Crystal & Symmetry & Functional & Density [g cm⁻³] & ΔE vs. competing phases [meV/atom] & Crystal binding energy relative to isolated atoms [eV per atom] \\
\hline
SrPb(BO3)2 & R-3 & r2SCAN meta-GGA & 5.42 & -7 & 5.75 \\
K$_{3}$BiOSe$_{3}$ & R3m & r2SCAN meta-GGA & 3.99 & 152 & 2.97 \\